Calculated properties

Calculations on the reaction N(surface) + 3/2 Cl2(g) → 3 Cl(surface) + 1/2 N2(g) on initially clean GaN(10-10) with 1.0 nm⁻² of N replaced, each by 3 Cl (in-plane supercell area: 0.99 nm2) with r2SCAN+rVV10 (remark: not checked against measurements) yield a mean reaction energy (from zero up to this coverage) of -6.54 eV.